DFT results

[PBEsol ΔSCF on r²SCAN+rVV10 geometries] bare CoSi2(111), ending in a Si-Co-Si trilayer, C atom (bonded to 3 H and C) of intact adsorbed EtCOOH, coverage 0.91 per nm² (remark: its lab check passed, but had no case like this; at best metastable, as a reacted form is lower; the hole is probably overscreened in this small cell; a charge-transfer final state, so the main line may lie higher): core-level C 1s binding energy (from the Fermi level, calibrated to one measured line) = 285.70 eV
[r²SCAN-D4//ωB97X-D3(BJ)] dissociative ionization of gaseous CF2Br into CF2 + Br⁺ + 2 e⁻ by electron impact (remark: not checked against measurements): thermochemical threshold energy at 0 K = 13.64 eV